Calculated properties

We ran r2SCAN meta-GGA on a neutral V_O center (2-fold site) in BaCr2O8Tl2 (R-3m) (simulation box of 26 atoms) and found that its net spin magnetic moment per cell is 2 Bohr magnetons.